Fe in an interstitial position (Feᵢ) in monoclinic HfO₂ (net spin 2 μB at charge 0 and 1 μB at charge -1) was studied in r²SCAN (remark: the host also self-traps holes; such energies were too low in their lab check), where its vertical emission energy if radiative (hole capture at charge -1) equals 3.22 eV. Within LAK on r2SCAN geometries, an In atom (bonded to 5 O; 3.16 Å from the defect) at an O vacancy (charge +2; the missing O was bonded to 3 In; nearest metals In at 1.8 Å, In at 2.4 Å, In at 2.5 Å, In at 3.2 Å and In at 3.3 Å) in a-In–Ga–Zn–O with cation ratio In:Ga:Zn = 10:1:1 (remark: such values missed their lab check, which had only other elements; a learned potential made the glass) is found to have a quadrupole coupling C_Q of ¹¹⁵In of 286 MHz. a freestanding anatase (I41/amd) TiO₂ (110) slab with 12 cation layers (with 1 HF taken up on each face per 25 Å² cell) was studied in r2SCAN+rVV10 (remark: not checked against measurements), where its mean bond length of OH bound to 2 cations (at the surface) equals 1.98 Å and its mean Bader charge of OH bound to 2 cations (at the surface) equals -0.59 e. Within optB88-vdW//rev-vdW-DF2, Si₂Cl₆* dissociation to SiCl₂SiCl₃* + Cl* over I-precovered (5.1 nm⁻²), Si-terminated C54-TiSi₂(111) (1.36 nm² cell) (remark: the same calculation in rev-vdW-DF2 missed its lab check on clean surfaces' barriers; the layer rearranges into a higher form than its reference, and a lower one may exist; only an estimate, as no saddle converged; it binds differently on the clean surface) is found to have an energy of the transition state less that on the clean surface, both relative to the gas of 1.81 eV. Interstitial O (charge 0; 1.1 Å into the amorphous SiO2 from the Si/SiO2 interface at the channel's upper face; nearest its centre are O at 0.0 Å, Si at 1.6 Å and Si at 1.6 Å) in a stack of HfO₂/SiO₂ bilayer on (001) silicon was studied in PBEsol on HSE06 geometries (remark: atoms' shifts narrowly missed their lab check; one small model of the interface; atoms move off their sites), where its initial-state Si 2p binding-energy shift caused by the defect (one atom 3.2 Å from the defect's centre) equals -0.06 eV, its initial-state O 1s binding-energy shift caused by the defect (one atom 3.7 Å from the defect's centre) equals -0.03 eV, its initial-state Si 2p binding-energy shift caused by the defect (one atom 3.8 Å from the defect's centre, the lower in value of 2 sorts there) equals -0.10 eV, its initial-state Si 2p binding-energy shift caused by the defect (one atom 3.8 Å from the defect's centre, the higher in value of 2 sorts there) equals -0.03 eV, its initial-state Si 2p binding-energy shift caused by the defect (one atom 3.9 Å from the defect's centre) equals -0.06 eV and its initial-state O 1s binding-energy shift caused by the defect (one atom 4.0 Å from the defect's centre) equals 0.01 eV. Within r²SCAN, monoclinic Hf₀.₅Zr₀.₅O₂ (P21/c) with uncompensated O vacancies on 3.12% of O sites (clamped to the polar phase's (001) plane at -2% biaxial strain, in its own lowest orientation, one quasi-random Hf16Zr16O62 cell) (remark: not checked against measurements) is found to have an energy relative to the polar Pca21 film of -38.0 meV per formula unit. A Ga atom (with a share of the trapped electrons; neighbours O at 1.85, 1.90 and 1.93 Å; nearest metal Ga at 2.48 Å; 1.8 Å from the defect) at an O vacancy (charge 0; the missing O was bonded to 1 In and 2 Ga; nearest metals Ga at 1.5 Å, Ga at 1.8 Å, In at 2.9 Å, In at 2.9 Å and Zn at 3.2 Å) in amorphous In-Ga-Zn oxide (In:Ga:Zn = 1:2:1) was studied in r²SCAN (remark: a learned potential made the glass), where its gain of s electrons in the atom's sphere (relative to the same atom without the defect) equals 0.07. F on O's site next to Nb on Zr's site in monoclinic ZrO2 in P21/c (in its lowest form at each charge) was studied in r²SCAN (remark: the supercell may bias an open shell's anisotropy; not checked against measurements), where its slope of the formation energy with tensile biaxial strain in the (001) plane (charge +1, Fermi level at the valence band top) equals 44 meV/% and its slope of the formation energy with tensile strain under uniaxial stress along [100] (charge +1, Fermi level at the valence band top) equals 32 meV/%.